First-principles data

## RuIrSi4 (P4/mmm), on the lattice of RuCoSi4
DFT-PBE results
DOS within ~0.2 eV of E$_{F}$: 0.485 states/eV per atom

## MnFePdPt (Pmm2), on the lattice of MnFePdNi
DFT-PBEsol results
mean nearest-neighbour distance: 2.581 Å
⟨d⟩ from the Pt site to its 12 NNs: 2.609 Å

## Nb$_{2}$CAs MAX phase (P6$_{3}$/mmc, hexagonal), -1.2% biaxial strain parallel to (0001)
DFT-r2SCAN results
unit-cell edge length a: 3.305 Å
cell length c: 12.00 Å
mass per unit volume: 7.983 g cm⁻³
mean nearest-neighbour distance: 2.332 Å
minimum distance from As to its nearest neighbors: 2.669 Å
d$_{max}$ from As to its first coordination shell: 2.669 Å
experiment: unstrained Nb2CAs (MAX phase, P63/mmc): a = 3.31, c = 11.9 Å; unstrained Nb2CAs (P63/mmc): density = 8.025 g/cm³ (theoretical density from lattice parameters)

## FeNiCl$_{4}$ (C2/m, monoclinic), +0.8% axial strain in the [010] direction
rev-vdW-DF2 results
d$_{max}$ from Cl to its first coordination shell: 2.451 Å
mean transverse strain ε$_{trans}$: -0.214 %

## ZrPtS2Se2, sheet
DFT-PBEsol results
directionally averaged hole effective mass (harmonic mean): 0.733 m₀

## InGa$_{3}$O$_{6}$ (R-3, rhombohedral), ordered R-3 structure with 50% unlike-atom pairs
DFT-r2SCAN results
total energy with respect to the R3-ordered phase: 10.19 meV atom⁻¹

## ZrHf$_{3}$Si$_{4}$ (Pc, monoclinic)
DFT (LDA) results
DOS within ~0.4 eV of E$_{F}$: 0.286 states/eV per atom

## ScHf$_{2}$Nb (Pmm2, orthorhombic)
DFT-r2SCAN results
calculated band gap E$_{g}$: 0.0 eV